Crystal & Space group & System & Functional & Remark & Result \\
\hline
beta-Sn (100) & I4$_{1}$/amd, tetragonal & 8.7 Å film & DFT-LDA & - & density of states within about 0.2 eV of the Fermi level 0.544 states/eV per atom \\
HfTiO4 & P21 & neutral Hf vacancy, 24-atom cell, from the pure elements & r2SCAN+rVV10 & doubtful: it includes the strain energy of another functional's geometry & defect formation energy 17.5 eV \\